Simulation summary

As measured, Pd3La (Pm-3m) has a band gap of 0 eV (a metal, no gap).
Q: What does HSE06 give for AuCu3-type Pd3La?
A: The computed band gap is 0.0 eV.

Task: estimate the r2SCAN result for Pt2Cu3 (space group I4/mmm).
Answer: volume 13 Å³/atom

Task: estimate the r2SCAN+rVV10 result for AgPd4Ca2Sb3 (space group P-4m2) (remark: doubtful: it includes the strain energy of another functional's geometry).
Answer: energy of formation -0.7 eV/atom

Q: What does vdW-DF-cx give for PdCu2F5 (space group C2/m) (remark: doubtful: it includes the strain energy of another functional's geometry)?
A: The energy of formation is -1.1 eV/atom.

Q: What does PET-MAD-S 1.6 (machine-learned potential) give for Sr4SeTe3 (space group Cmmm) (-1.2% uniaxial strain along [100])?
A: The volume is 36 Å³/atom.

Task: estimate the WC result for Pd4CuSe (space group C2/m).
Answer: density of states within about 0.2 eV of the Fermi level 0.626 states/eV per atom

Task: estimate the WC result for Cu4CoW (space group F-43m).
Answer: density of states within about 0.2 eV of the Fermi level 0.523 states/eV per atom, spin polarisation near the Fermi level -1.45 % and largest spin moment on one atom 1.001 μB

Task: estimate the PET-OMAD-S (machine-learned potential) result for Zr4Sr3BaO12 (space group P-42m).
Answer: volume 14 Å³/atom